Task: estimate the PBE result for CsAgF3 perovskite [I4/mcm] (+1.5% biaxial strain in the (001) plane).
Answer: N(E) within ~0.2 eV of EF 0.214 states/eV per atom, energy relative to the unstrained structure 0.263 meV per atom and mean biaxial stress (tension positive) 0.392 GPa

Q: What does PBE give for LiAlHf2O6 [Pmm2]?
A: The mean atomic volume is 13 A^3/atom.

Q: What does PBEsol give for a sheet of WMoTe4 (remark: without LO-TO splitting)?
A: The top zone-centre optical mode is 288 1/cm.

Task: estimate the PET-OMat-S (machine-learned potential) result for TiWAs2 [Imm2] (+1% biaxial strain in the (010) plane, other dimensions held).
Answer: energy relative to the unstrained structure 3.366 meV per atom and mean biaxial stress (tension positive) 3.178 GPa

Q: What does r2SCAN give for KTiAsCl2 [P-6m2, hexagonal] (remark: doubtful: it includes the strain energy of another functional's geometry)?
A: The formation enthalpy is -1.4 eV atom⁻¹.

Task: estimate the r2SCAN+D3(BJ) result for Al2Ga6Te3Se3S2 [Pm, monoclinic] (under an applied pressure of 4.5 GPa).
Answer: mh* (harmonic average over directions) 0.296 mₑ

Task: estimate the r2SCAN+D3(BJ) result for Mg3P2 [P-3m1].
Answer: incompressibility 69 GPa

Q: What does rVV10 give for molysite (FeCl3) (+3% [11-20] uniaxial strain) (remark: not the ground state)?
A: The total magnetic moment per atom is 1.2 μ_B/atom.

Q: What does r2SCAN give for YTaO4 [P-4m2, tetragonal] (remark: doubtful)?
A: The average electron effective mass is 0.74 mₑ.

Task: estimate the PET-OMat-S (machine-learned potential) result for B4PAsSb2 [Pm, monoclinic].
Answer: mean atomic volume 15 A^3/atom

Task: estimate the PBE result for CdMnTi2O6 [R3, rhombohedral].
Answer: maximum site-projected spin moment 3.988 μ_B

Q: What does PET-OMat-S (machine-learned potential) give for PbSi5N8 [I-4, tetragonal]?
A: The formation enthalpy is -0.6 eV atom⁻¹.

Task: estimate the MACE-MPA-0 (machine-learned potential) result for PbTiO3 [P4/mbm].
Answer: formation enthalpy -2.4 eV atom⁻¹
Measurements on PbTiO3 (macedonite, P4mm) find a formation enthalpy of -1198.7 kJ/mol (298.15 K).

Task: estimate the PBE+D4 result for SrIn2Ag [P4/mmm, tetragonal].
Answer: N(E) within ~0.2 eV of EF 0.363 states/eV per atom and average Fermi velocity 6.922 10⁵ m/s

Q: What does PBE give for Ta2W2MoN5 [P3m1, trigonal] (under biaxial strain of +1.6% in the (0001) plane)?
A: The calculated band gap is 0.0 eV.

Q: What does PBE give for Zn4Sn2SiGeO12 [R3, rhombohedral] (under an applied pressure of 2.5 GPa)?
A: The ΔV/V0 is -1.298 %.